Computed values

compound	case	functional	remark	electric quadrupole interaction constant C_Q(⁶⁷Zn) [MHz]	EFG asymmetry parameter η
low-density non-crystalline InGaZnO4 (mass density 5.53 g/cm³)	Zn atom (bonded to 4 O; 3.77 Å from the defect) at an O vacancy (charge +2; the missing O was bonded to 3 In; nearest metals In at 2.3 Å, In at 2.4 Å, In at 3.0 Å, Ga at 3.5 Å and In at 3.6 Å)	r²SCAN	such values missed their lab check; a learned potential made the glass; includes a lasting rearrangement of the glass; the sign means little, as η is near 1	24.2	1